First-principles data

Sn4NbS6Se4 (#156)
functional: HSE06+D3(BJ)
density of states within about 0.4 eV of the Fermi level: 0.122 states/eV per atom

Sc4Si5Ge3 (#8)
functional: PET-OMat-S (machine-learned potential)
lowest optical phonon at the zone centre (negative if imaginary): 105.7 cm⁻¹